Relaxed structures from a DFT study of randomly placed Zn atoms on Ta sites in Ta (Im-3m); 6.0 per 100 lattice sites

They can include metastable forms, forms that only their symmetry keeps from distorting, and reference structures, such as a clean host or a free molecule. Many lattices were held, and may come from another functional. Learned potentials proposed many of the starting structures, and made any amorphous part.

A periodic cell (188 Ta and 12 Zn atoms), relaxed in PBEsol with the lattice free:
200
Lattice="-3.2497 -6.5189 -13.0494 3.2595 -13.0489 6.5277 -14.6652 -1.627 4.9024" pbc="T T T"
Ta -4.883 -8.164 -11.41
Ta -6.544 -9.76 -9.753
Ta -3.235 -9.761 -9.78
Ta -6.491 -6.536 -9.774
Ta -3.263 -6.524 -9.787
Ta -1.603 -14.686 -8.161
Ta -4.888 -11.441 -8.161
Ta -1.628 -11.436 -8.17
Ta -14.666 -8.147 -8.156
Ta -8.128 -11.417 -8.137
Ta -4.876 -8.168 -8.138
Ta -11.4 -8.149 -8.145
Ta -8.141 -8.14 -8.141
Ta -4.878 -4.891 -8.15
Ta -6.497 -16.312 -6.533
Ta -3.246 -16.302 -6.498
Ta -6.506 -13.056 -6.518
Ta -3.25 -13.067 -6.519
Ta -13.007 -13.039 -6.518
Ta -9.809 -13.042 -6.518
Ta -16.303 -9.802 -6.517
Ta -13.009 -9.754 -6.503
Ta -9.785 -9.791 -6.516
Ta -6.518 -9.799 -6.513
Ta -3.245 -9.797 -6.532
Ta -13.041 -6.531 -6.513
Ta -9.763 -6.524 -6.546
Ta -6.532 -6.5 -6.523
Ta -3.246 -6.516 -6.522
Ta -8.147 -17.94 -4.906
Zn -4.878 -17.949 -4.876
Ta -1.626 -17.931 -4.898
Ta -14.678 -14.688 -4.898
Ta -11.398 -14.699 -4.896
Ta -8.14 -14.687 -4.901
Ta -4.886 -14.686 -4.894
Ta -1.623 -14.679 -4.895
Ta -14.667 -11.413 -4.893
Ta -11.411 -11.42 -4.876
Ta -8.139 -11.424 -4.877
Ta -4.885 -11.4 -4.875
Ta -1.628 -11.428 -4.868
Ta -14.65 -8.155 -4.881
Ta -4.9 -8.163 -4.887
Ta -1.629 -8.152 -4.894
Ta -8.158 -4.894 -4.859
Ta -4.877 -4.875 -4.904
Ta -1.618 -4.882 -4.893
Ta -8.156 -8.154 -4.847
Ta -11.382 -8.144 -4.842
Ta -9.758 -19.58 -3.251
Ta -13.048 -16.326 -3.259
Ta -9.764 -16.312 -3.259
Ta -0.012 -16.322 -3.268
Ta -13.046 -13.054 -3.277
Ta -9.771 -13.056 -3.274
Ta -6.492 -13.074 -3.27
Ta -3.255 -13.037 -3.251
Ta 0.001 -13.035 -3.256
Ta -16.277 -9.775 -3.261
Ta -13.017 -9.772 -3.256
Ta -3.256 -9.771 -3.252
Ta -16.272 -6.504 -3.263
Ta -3.282 -6.542 -3.294
Ta -6.511 -3.247 -3.267
Ta -3.278 -3.242 -3.323
Ta -6.514 -19.572 -3.232
Ta -6.514 -16.308 -3.237
Ta -3.241 -16.31 -3.24
Ta -9.773 -9.786 -3.228
Ta -6.527 -9.782 -3.224
Ta -13.017 -6.516 -3.229
Ta -9.761 -6.528 -3.228
Ta -6.526 -6.515 -3.243
Zn -1.639 -4.893 -1.789
Ta -1.629 -1.633 -1.664
Ta -14.681 -17.949 -1.625
Ta -11.398 -17.932 -1.635
Ta -8.143 -17.942 -1.631
Ta -4.882 -17.935 -1.62
Ta -14.655 -14.682 -1.604
Ta -11.409 -14.68 -1.627
Ta -8.159 -14.681 -1.609
Ta -4.864 -14.67 -1.62
Zn -1.602 -14.663 -1.6
Ta -14.65 -11.415 -1.603
Ta -11.425 -11.449 -1.635
Ta -8.114 -11.446 -1.648
Ta -4.87 -11.409 -1.613
Ta -1.628 -11.389 -1.607
Ta -14.627 -8.145 -1.605
Ta -11.343 -8.14 -1.575
Ta -8.174 -8.144 -1.555
Ta -4.893 -8.135 -1.631
Ta -1.623 -8.125 -1.632
Ta -14.655 -4.874 -1.616
Ta -8.125 -4.862 -1.634
Ta -4.88 -4.886 -1.643
Ta -11.421 -4.835 -1.648
Ta -13.011 -19.593 0.014
Ta -13.026 -16.314 0.032
Ta -9.784 -16.323 0.014
Ta -6.501 -16.296 -0.016
Ta -3.271 -16.318 0.01
Ta 0.018 -16.321 0.026
Ta -9.768 -13.059 0.003
Ta -6.506 -13.054 0.013
Zn -0.017 -13.078 -0.023
Ta -13.026 -13.047 0.029
Ta -3.253 -13.036 0.017
Zn -9.773 -9.906 0.009
Ta -12.994 -9.793 0.012
Ta -6.526 -9.786 0.028
Ta -3.23 -9.751 0.019
Ta 0.009 -9.735 0.003
Ta -12.996 -6.504 0.008
Ta -6.489 -6.503 0.019
Ta -3.198 -6.458 -0.008
Zn -9.79 -6.389 0.009
Ta -0.052 -6.415 -0.006
Ta -9.776 -3.27 0.01
Ta -6.463 -3.251 0.006
Ta -3.217 -3.298 -0.012
Ta -0.109 -3.309 -0.003
Ta -0.02 -0.043 -0.012
Ta -11.408 -17.947 1.639
Zn -8.132 -17.938 1.649
Ta -8.138 -14.657 1.648
Ta -4.865 -14.665 1.636
Ta -1.635 -14.661 1.637
Ta 1.635 -14.666 1.621
Ta -14.641 -11.406 1.642
Ta -4.874 -11.388 1.646
Ta -1.62 -11.406 1.606
Ta 1.609 -11.405 1.616
Ta -14.603 -8.161 1.601
Ta -11.371 -8.138 1.598
Ta -8.185 -8.143 1.592
Ta -4.895 -8.137 1.622
Ta -1.639 -8.14 1.632
Ta -14.621 -4.855 1.629
Ta -8.136 -4.863 1.642
Ta -4.871 -4.908 1.644
Ta -8.131 -1.633 1.624
Ta -4.873 -1.642 1.637
Ta -11.421 -14.675 1.661
Ta -11.411 -11.428 1.685
Ta -8.143 -11.442 1.674
Ta -11.425 -4.84 1.662
Zn -1.661 -4.888 1.77
Ta 0.007 -13.048 3.25
Ta -6.549 -9.783 3.235
Zn 0.002 -9.768 3.245
Ta -13.017 -6.498 3.245
Ta -6.54 -6.512 3.25
Ta -13.04 -16.328 3.256
Ta -9.795 -16.283 3.271
Ta -6.501 -16.288 3.271
Ta -9.78 -13.065 3.281
Ta -13.054 -13.043 3.307
Ta -6.501 -13.043 3.279
Ta -3.24 -13.013 3.262
Ta -9.776 -9.771 3.267
Ta -3.262 -9.762 3.266
Ta -13.034 -9.748 3.278
Ta -3.283 -6.559 3.284
Ta -9.743 -6.516 3.261
Ta 0.002 -6.54 3.279
Ta -13.055 -3.252 3.285
Ta -9.759 -3.251 3.278
Ta -6.504 -3.253 3.273
Ta -11.409 -14.687 4.889
Ta -8.117 -14.691 4.909
Ta -4.877 -14.687 4.908
Ta -1.606 -14.657 4.89
Ta -11.409 -11.417 4.897
Ta -8.145 -11.408 4.885
Ta -4.874 -11.406 4.9
Ta -1.617 -11.41 4.871
Ta 1.614 -11.415 4.863
Ta -8.162 -8.16 4.864
Zn -4.927 -8.166 4.909
Ta -1.603 -8.164 4.903
Ta -11.446 -8.139 4.865
Zn -11.384 -4.89 4.904
Ta -8.141 -4.891 4.889
Ta -9.778 -16.29 6.527
Zn -9.763 -13.06 6.519
Ta 0.018 -13.074 6.537
Ta -6.488 -13.012 6.528
Ta -3.241 -13.046 6.518
Ta -13.051 -9.764 6.516
Ta -9.784 -9.765 6.527
Ta -6.536 -9.804 6.527
Ta -13.051 -6.527 6.542
Ta -11.415 -14.67 8.156
Ta -8.128 -14.692 8.175
Ta -11.388 -11.41 8.152
Ta -8.149 -11.431 8.159
Ta -9.788 -13.066 9.801

A periodic cell (188 Ta and 12 Zn atoms), relaxed in PBEsol with the lattice free:
200
Lattice="0.0042 -6.5096 -13.0582 -13.0516 -6.5054 3.2666 -6.5347 13.0295 -6.532" pbc="T T T"
Ta -8.171 4.887 -17.985
Ta -6.557 3.274 -16.351
Ta -9.815 0.019 -16.318
Ta -13.053 3.287 -16.334
Ta -9.835 3.267 -16.339
Ta -6.538 6.528 -16.323
Zn -13.033 -0.025 -16.193
Ta -11.391 -1.661 -14.66
Ta -8.17 -1.659 -14.695
Ta -17.934 -1.607 -14.721
Ta -14.705 -1.643 -14.664
Ta -4.912 -1.639 -14.677
Ta -17.948 1.636 -14.728
Ta -14.696 1.648 -14.692
Ta -8.17 1.635 -14.704
Ta -11.407 1.657 -14.684
Ta -4.906 1.656 -14.705
Ta -11.431 4.909 -14.7
Ta -8.179 4.903 -14.715
Ta -13.057 -3.265 -13.051
Ta -9.763 -3.296 -13.052
Ta -16.334 -3.249 -13.059
Ta -16.322 0.019 -13.072
Ta -13.047 0.008 -13.073
Ta -9.783 0.007 -13.057
Ta -6.53 0.006 -13.072
Ta -3.276 -0.013 -13.07
Ta -16.33 3.273 -13.07
Ta -13.054 3.268 -13.079
Ta -9.791 3.29 -13.067
Ta -9.78 6.531 -13.065
Ta -6.524 6.513 -13.052
Ta -6.512 -3.26 -13.042
Ta -3.258 -3.264 -13.042
Ta -6.531 3.28 -13.049
Ta -11.406 -8.156 -11.476
Ta -8.138 -8.188 -11.459
Zn -4.92 -8.053 -11.49
Ta -14.689 -8.147 -11.439
Ta -14.701 -4.88 -11.414
Ta -11.401 -4.887 -11.447
Ta -8.142 -4.887 -11.438
Ta -4.882 -4.894 -11.442
Ta -1.625 -4.882 -11.443
Ta -17.956 -1.6 -11.439
Ta -14.679 -1.616 -11.439
Ta -11.422 -1.628 -11.429
Ta -8.155 -1.632 -11.42
Ta -4.893 -1.634 -11.44
Ta -17.95 1.641 -11.413
Ta -14.693 1.638 -11.436
Ta -11.427 1.635 -11.44
Ta -8.157 1.639 -11.433
Ta -4.9 1.625 -11.421
Ta -14.687 4.903 -11.426
Ta -11.424 4.91 -11.397
Ta -8.154 4.916 -11.424
Ta -4.897 4.905 -11.408
Ta -8.172 8.176 -11.435
Ta -13.073 -9.765 -9.834
Ta -9.761 -9.786 -9.832
Ta -13.041 -6.525 -9.818
Ta -9.768 -6.542 -9.828
Ta -6.521 -6.483 -9.804
Ta -3.266 -6.481 -9.818
Ta -6.524 -3.278 -9.814
Ta -3.247 -3.268 -9.815
Ta -16.326 -3.224 -9.777
Ta -13.048 -3.249 -9.789
Ta -9.802 -3.247 -9.786
Ta -16.319 0.006 -9.773
Ta -13.063 0.013 -9.772
Ta -9.785 0.009 -9.804
Ta -6.523 0.01 -9.786
Ta -3.262 0.009 -9.788
Ta -9.776 3.243 -9.796
Ta -16.319 3.267 -9.813
Ta -13.069 3.261 -9.794
Ta -6.535 3.277 -9.793
Ta -13.057 6.535 -9.775
Ta -9.778 6.529 -9.792
Ta -6.548 6.527 -9.793
Ta -6.517 9.788 -9.763
Ta -14.677 -8.126 -8.156
Ta -11.41 -8.15 -8.178
Ta -8.149 -8.143 -8.189
Ta -14.675 -4.878 -8.166
Ta -11.419 -4.889 -8.167
Ta -8.171 -4.879 -8.173
Ta -4.889 -4.877 -8.154
Ta -11.42 -1.619 -8.152
Ta -4.898 1.621 -8.162
Ta -14.679 1.658 -8.159
Ta -14.73 4.873 -8.188
Ta -11.411 4.875 -8.195
Ta -8.183 4.894 -8.152
Zn -4.903 4.895 -8.155
Ta -11.405 8.176 -8.181
Ta -8.155 8.152 -8.184
Ta -4.912 8.155 -8.176
Ta -1.608 -4.874 -8.141
Ta -14.695 -1.608 -8.143
Ta -8.148 -1.628 -8.146
Ta -4.893 -1.64 -8.145
Ta -1.635 -1.623 -8.145
Ta -11.413 1.638 -8.142
Ta -8.157 1.634 -8.132
Zn -17.943 1.651 -8.136
Ta -17.927 4.916 -8.139
Zn -13.055 6.5 -6.675
Ta -6.545 9.78 -6.567
Ta -13.038 -9.764 -6.536
Ta -13.049 -6.511 -6.536
Ta -9.785 -6.51 -6.528
Ta -6.529 -6.51 -6.544
Ta -13.067 -3.253 -6.515
Ta -9.788 -3.256 -6.512
Ta -6.513 -3.251 -6.523
Ta -3.252 -3.263 -6.524
Ta -16.319 -3.226 -6.527
Ta -16.29 0.02 -6.518
Ta -13.066 0.002 -6.501
Ta -9.804 -0.003 -6.506
Ta -6.527 0.012 -6.513
Ta -3.259 0.006 -6.498
Ta -6.531 3.247 -6.495
Ta -16.305 3.299 -6.507
Ta -13.076 3.288 -6.539
Ta -9.793 3.267 -6.519
Ta -3.278 3.254 -6.506
Ta -16.31 6.55 -6.54
Ta -9.799 6.527 -6.546
Ta -6.53 6.531 -6.529
Ta -9.83 9.773 -6.53
Ta -11.416 -8.131 -4.878
Ta -14.697 -4.879 -4.879
Ta -11.421 -4.867 -4.878
Ta -8.135 -4.877 -4.887
Ta -4.911 -4.885 -4.883
Ta -14.671 -1.624 -4.878
Ta -11.428 -1.623 -4.891
Ta -8.161 -1.641 -4.873
Ta -4.899 -1.609 -4.883
Ta -1.594 -1.638 -4.907
Ta -8.171 1.617 -4.854
Ta -4.9 1.598 -4.866
Ta -1.63 1.618 -4.882
Ta -14.687 1.677 -4.903
Ta -11.452 1.66 -4.889
Ta -17.926 4.938 -4.898
Ta -11.472 4.903 -4.896
Ta -8.2 4.89 -4.9
Ta -4.924 4.874 -4.882
Ta -14.656 4.977 -4.893
Ta -11.45 8.048 -4.919
Ta -14.549 8.119 -4.897
Ta -8.226 8.149 -4.914
Ta -4.912 8.154 -4.898
Ta -13.073 -3.253 -3.255
Ta -9.804 -3.24 -3.264
Zn -3.259 -3.221 -3.272
Ta -16.319 0.025 -3.267
Ta -13.081 0.006 -3.274
Ta -3.242 -0.027 -3.258
Ta -6.555 3.237 -3.266
Ta -16.313 3.275 -3.274
Ta -13.056 3.261 -3.257
Ta -9.815 3.267 -3.259
Ta -3.256 3.274 -3.286
Ta -16.31 6.527 -3.272
Ta -6.538 6.508 -3.284
Ta -3.274 6.496 -3.281
Ta -13.047 -9.738 -3.242
Ta -13.024 -6.486 -3.244
Ta -9.794 -6.5 -3.233
Ta -6.526 -3.225 -3.236
Zn -9.825 -0.026 -3.234
Ta -6.52 -0.02 -3.237
Ta -11.399 -4.83 -1.619
Ta -8.178 -4.834 -1.647
Ta -14.693 -1.62 -1.644
Zn -11.435 -1.64 -1.622
Ta -8.11 -1.629 -1.644
Ta -4.889 -1.616 -1.618
Ta -1.643 -1.619 -1.618
Ta -14.679 1.645 -1.631
Ta -11.428 1.628 -1.627
Ta -8.179 1.633 -1.619
Zn -4.893 1.601 -1.613
Ta -1.647 1.622 -1.638
Zn -13.041 -6.495 0.014
Ta -13.106 -3.252 0.026
Ta -9.728 -3.256 -0.003
Ta -6.501 -3.253 -0.016
Ta -13.056 0.005 -0.003
Ta -9.775 -0.022 -0.018
Zn -6.518 0.017 -0.011
Ta -3.198 0.01 -0.025
Ta -0.021 0.003 -0.005
Zn -11.463 -4.905 1.597

A periodic cell (188 Ta and 12 Zn atoms), relaxed in PBEsol with the lattice free:
200
Lattice="-0.0032 -6.5363 13.0757 -0.0101 -13.0607 -6.5319 16.2524 0.0117 0.0018" pbc="T T T"
Ta -0.004 -13.038 -6.518
Ta 1.603 -11.4 -4.9
Zn 4.879 -11.387 -4.92
Ta 8.099 -11.417 -4.917
Ta 11.38 -11.408 -4.907
Ta 14.606 -11.401 -4.906
Ta 0.003 -13.06 -3.27
Ta 3.257 -13.028 -3.267
Ta 6.491 -13.045 -3.277
Ta 9.707 -13.046 -3.294
Ta 12.989 -13.04 -3.267
Ta 3.207 -9.774 -3.265
Ta 6.501 -9.775 -3.277
Ta 9.752 -9.783 -3.293
Ta 13.038 -6.539 -3.271
Ta 0.001 -9.794 -3.219
Ta 12.995 -9.798 -3.209
Ta 11.338 -14.711 -1.676
Ta 8.12 -4.933 -1.652
Ta 1.635 -14.718 -1.645
Ta 4.873 -14.69 -1.624
Ta 8.109 -14.697 -1.631
Ta 14.617 -14.703 -1.649
Ta 1.617 -11.416 -1.634
Ta 4.868 -11.409 -1.602
Ta 8.114 -11.408 -1.609
Ta 11.358 -11.438 -1.631
Ta 14.617 -11.424 -1.631
Ta 4.845 -8.167 -1.618
Ta 11.4 -8.156 -1.618
Ta 1.584 -8.145 -1.618
Ta 8.141 -8.146 -1.624
Ta 14.618 -8.149 -1.636
Ta 1.636 -4.89 -1.623
Ta 4.875 -4.904 -1.623
Ta 11.392 -4.885 -1.645
Ta 14.61 -4.872 -1.635
Ta 0.033 -13.101 -0.057
Ta -0.006 -16.32 0.014
Ta 6.49 -16.325 0.022
Ta 9.724 -16.333 0.036
Ta 12.992 -16.322 0.023
Ta 3.223 -13.052 -0.001
Ta 6.485 -13.05 0.013
Ta 9.753 -13.058 0.011
Ta 12.95 -13.111 -0.042
Ta 3.211 -9.793 0.021
Ta 6.496 -9.805 -0.012
Ta 9.782 -9.798 0.021
Ta 13.037 -9.783 0.025
Ta 16.186 -9.772 0.008
Ta -0.002 -6.5 0.006
Ta 3.223 -6.533 -0.01
Ta 6.496 -6.542 0.004
Ta 9.768 -6.545 -0.004
Ta 13 -6.499 -0.048
Ta 0.008 -3.272 -0.002
Ta 3.259 -3.254 0.018
Ta 6.511 -3.261 -0.009
Zn 9.737 -3.306 0.018
Ta 12.997 -3.262 0.013
Ta 6.515 -0.009 -0.008
Zn 14.623 -11.552 1.489
Ta 11.379 -14.683 1.634
Ta 14.616 -14.668 1.618
Ta 1.576 -11.427 1.631
Ta 11.413 -11.434 1.622
Ta 1.593 -8.173 1.603
Ta 4.879 -8.181 1.618
Ta 8.112 -8.168 1.639
Ta 11.403 -8.154 1.626
Zn 14.611 -8.046 1.631
Ta 1.626 -4.901 1.627
Ta 4.896 -4.93 1.637
Ta 11.394 -4.918 1.643
Ta 14.629 -4.91 1.646
Ta 4.894 -1.652 1.638
Ta 1.636 -1.63 1.634
Ta 8.118 -1.623 1.621
Ta 11.372 -1.631 1.636
Ta 14.614 -1.617 1.635
Ta 1.608 -14.695 1.651
Ta 4.855 -14.668 1.651
Ta 8.11 -14.669 1.657
Ta 4.846 -11.411 1.673
Ta 8.128 -11.422 1.653
Ta 8.1 -4.947 1.657
Ta 13.087 -9.846 3.189
Ta 16.151 -9.822 3.176
Ta 3.252 -16.317 3.3
Ta 6.491 -16.325 3.284
Ta 9.748 -16.296 3.264
Ta 12.976 -16.286 3.288
Ta 16.215 -16.278 3.289
Ta 3.186 -13.056 3.294
Ta 6.503 -13.062 3.289
Ta 9.783 -13.044 3.271
Ta 13.043 -13.017 3.27
Ta 16.183 -13.041 3.282
Ta 3.167 -9.794 3.268
Zn 6.489 -9.793 3.292
Ta 9.836 -9.813 3.276
Zn 3.236 -6.568 3.269
Ta 6.48 -6.568 3.278
Ta 9.78 -6.56 3.267
Ta 0.004 -6.544 3.31
Ta 12.982 -6.539 3.302
Ta 0.012 -3.295 3.262
Ta 3.259 -3.253 3.267
Ta 6.493 -3.257 3.262
Ta 9.737 -3.277 3.264
Ta 13.004 -3.285 3.258
Ta 11.335 -17.951 4.906
Ta 1.597 -17.948 4.908
Ta 4.881 -17.937 4.929
Zn 8.117 -17.925 4.91
Ta 14.612 -17.939 4.919
Ta 1.583 -14.664 4.936
Ta 4.842 -14.669 4.915
Ta 8.145 -14.655 4.899
Zn 11.417 -14.622 4.926
Ta 14.581 -14.634 4.945
Ta 1.544 -11.421 4.914
Ta 4.839 -11.425 4.907
Ta 8.151 -11.425 4.9
Ta 11.448 -11.438 4.905
Zn 14.629 -11.415 4.894
Ta 1.589 -8.203 4.881
Ta 4.852 -8.184 4.928
Ta 8.143 -8.18 4.908
Ta 11.406 -8.174 4.891
Ta 14.636 -8.193 4.891
Ta 1.629 -4.903 4.914
Ta 4.875 -4.924 4.904
Ta 8.107 -4.928 4.867
Ta 11.371 -4.904 4.909
Ta 14.64 -4.896 4.913
Ta 12.959 -19.557 6.548
Ta 0.001 -16.308 6.538
Ta 3.228 -16.315 6.535
Ta 6.507 -16.278 6.531
Ta 9.751 -16.284 6.539
Ta 12.955 -16.324 6.513
Ta 6.508 -13.07 6.533
Ta 3.193 -9.794 6.519
Ta 6.5 -9.809 6.535
Ta 9.807 -9.816 6.51
Ta 13.045 -9.828 6.542
Ta -0.001 -6.576 6.527
Ta 12.998 -6.568 6.536
Ta 6.502 -6.542 6.54
Ta 9.754 -6.542 6.55
Ta 3.257 -3.276 6.541
Ta 9.712 -19.546 6.555
Ta 3.169 -13.061 6.558
Ta 9.799 -13.048 6.555
Ta 13.078 -12.972 6.605
Ta 16.149 -13.011 6.611
Ta 16.196 -9.83 6.562
Ta 3.241 -6.542 6.554
Ta 4.865 -8.181 8.146
Zn 14.604 -14.778 8.194
Ta 1.58 -14.694 8.175
Ta 4.854 -14.669 8.183
Ta 8.124 -14.689 8.16
Ta 11.429 -14.676 8.179
Ta 1.573 -11.424 8.182
Ta 4.861 -11.419 8.15
Ta 8.124 -11.422 8.162
Ta 11.422 -11.433 8.202
Ta 1.613 -8.177 8.183
Ta 8.126 -8.173 8.171
Ta 11.386 -8.177 8.193
Ta 14.627 -8.168 8.212
Ta 1.618 -4.904 8.172
Ta 4.879 -4.9 8.162
Ta 8.122 -4.899 8.169
Ta 11.375 -4.897 8.18
Ta 14.622 -4.894 8.183
Zn 14.645 -11.338 8.336
Ta 3.235 -13.077 9.781
Ta 6.504 -13.079 9.793
Ta 9.779 -13.074 9.784
Zn 16.181 -13.051 9.766
Ta 3.23 -9.804 9.805
Ta 6.495 -9.796 9.814
Ta 9.757 -9.794 9.791
Ta 3.271 -6.516 9.843
Ta 6.492 -6.517 9.814
Ta 9.743 -6.512 9.811
Ta 12.978 -6.515 9.815
Ta 16.246 -6.515 9.814
Ta 0.028 -9.769 9.861
Ta 12.983 -9.762 9.874
Ta 4.899 -8.165 11.441
Ta 8.123 -8.194 11.426
Ta 1.633 -8.16 11.462
Ta 14.607 -8.15 11.468
Ta 11.338 -8.149 11.466
Ta 3.27 -6.533 13.068
